According to mBEEF, the (110) surface of Hf4CoAg [P4/mmm] (6.7 Å film) (remark: doubtful: it includes the strain energy of another functional's geometry) has an E_surf of 1.96 J m⁻².
At the LDA level, a (112̄0)-oriented surface of ordered In₀.₂Ga₀.₈P [No. 160] (7.8 Å thick film) shows a computed direct band gap of 1.586 eV.
At the LDA level, Sn substituting for C in Si2CN4 [Aea2] (1 in 4) (remark: doubtful: it includes the strain energy of another functional's geometry) shows a substitution energy of 3.43 eV.
At the HSE06 level, a (010) thin film of BiIn (≈8-Å-thick layer, indices in the ordered crystal's lattice basis) shows a computed band gap of 0.00 eV.